Calculated properties

PtF2Br2 in Cmmm was studied in rVV10, where its lowest zone-center optical phonon frequency (negative if imaginary) equals 91.83 cm⁻¹.
defect chalcopyrite cadmium aluminum selenide (cell parameters taken from MgAl2Se4) was studied in PBEsol, where its lowest zone-center optical phonon frequency (negative if imaginary) equals 64.67 cm⁻¹, its average electronic part of the relative permittivity equals 6.529, its orientationally averaged refractive index in the long-wavelength limit equals 2.555 and its linear birefringence (e-ray index minus o-ray index) equals -0.026.
SrSb2HfO6 in R3 was studied in MACE-MPA-0 (machine-learned potential), where its lowest zone-center optical phonon frequency (negative if imaginary) equals 58.66 cm⁻¹.
Within PBEsol, TiAsH in F-43m is found to have a lowest zone-center optical phonon frequency (negative if imaginary) of -457.1 cm⁻¹.
AuTeH in P-1 was studied in rVV10, where its lowest zone-center optical phonon frequency (negative if imaginary) equals 32.33 cm⁻¹.
Pb3SnSeTe3 in P4/mmm (ε_biax = +2% in the (001) plane) was studied in GAM, where its lowest zone-center optical phonon frequency (negative if imaginary) equals -79.39 cm⁻¹.
Na3H2F in Immm was studied in r2SCAN, where its lowest zone-center optical phonon frequency (negative if imaginary) equals 151.7 cm⁻¹, its average electronic part of the relative permittivity equals 2.440 and its orientationally averaged refractive index in the long-wavelength limit equals 1.562.
ordered Al0.5In0.5S in R-3m was studied in r2SCAN, where its lowest zone-center optical phonon frequency (negative if imaginary) equals -45.04 cm⁻¹.
Within PBEsol, BaWAs3 in C2/m (under 4.5 GPa pressure) is found to have a lowest zone-center optical phonon frequency (negative if imaginary) of 55.37 cm⁻¹.
Cr2Ir in Cmcm (+3.38% shear strain between [100] and [010]) was studied in PET-OMat-S (machine-learned potential), where its lowest zone-center optical phonon frequency (negative if imaginary) equals 97.47 cm⁻¹.
Within PET-OMat-S (machine-learned potential), Mn2InP2 in Cmmm (remark: not the ground state) is found to have a lowest zone-center optical phonon frequency (negative if imaginary) of -28.01 cm⁻¹.
B8 barium oxide was studied in optB88-vdW (remark: doubtful: the result may have an error that comes from the set-up or the analysis), where its lowest zone-center optical phonon frequency (negative if imaginary) equals 49.96 cm⁻¹.
Experiment gives unstrained BiVO4 (phase not stated) a refractive index of 2.45 (single crystal, at 670 nm, mean refractive index). dreyerite (BVO) ((001) biaxial strain, ε∥ = +1.6%, ε⊥ = 0) was studied in PBEsol, where its lowest zone-center optical phonon frequency (negative if imaginary) equals 57.74 cm⁻¹, its average electronic part of the relative permittivity equals 5.674, its orientationally averaged refractive index in the long-wavelength limit equals 2.382 and its linear birefringence (e-ray index minus o-ray index) equals 0.374.
La3ZnIn2 in P4/mmm ((001) biaxial strain, ε∥ = +2.25%, ε⊥ = 0) was studied in PBEsol, where its lowest zone-center optical phonon frequency (negative if imaginary) equals 57.39 cm⁻¹.
Within PBEsol, GaInAsBi in P3m1 is found to have a lowest zone-center optical phonon frequency (negative if imaginary) of 18.90 cm⁻¹.
Within r2SCAN, BeCN2 in I-4m2 is found to have a lowest zone-center optical phonon frequency (negative if imaginary) of 368.4 cm⁻¹, an average electronic part of the relative permittivity of 3.493, an orientationally averaged refractive index in the long-wavelength limit of 1.869 and a linear birefringence (e-ray index minus o-ray index) of 0.649.